Computed values

| Crystal | Space group | System | Theory | Result |
|---|---|---|---|---|
| Ca₂Hf₃O₈ | C2/m, monoclinic | - | MACE-MPA-0 (machine-learned potential) | softest optical mode frequency at q = 0 (negative if unstable) 90.31 1/cm |
| Sc₂InAlN₄ | P2/m, monoclinic | - | GGA-PBEsol | softest optical mode frequency at q = 0 (negative if unstable) 147.9 1/cm; direction-averaged optical dielectric constant 8.433; long-wavelength index of refraction (isotropic average) 2.904 |
| CaOF | C2/m | - | GGA-PBEsol | softest optical mode frequency at q = 0 (negative if unstable) 144.7 1/cm; direction-averaged optical dielectric constant 2.745; direction-averaged lattice contribution to the thermal conductivity at 300 K 8.488 W/m·K; direction-averaged lattice contribution to the thermal conductivity at 300 K with every element isotopically pure 8.539 W/m·K; long-wavelength index of refraction (isotropic average) 1.657 |
| Li₂MgZnN₂ | R3m, rhombohedral | [11-20], [1-100] shear strain component = +1.5% | GGA-PBEsol | softest optical mode frequency at q = 0 (negative if unstable) 197.5 1/cm; direction-averaged optical dielectric constant 5.942; long-wavelength index of refraction (isotropic average) 2.438 |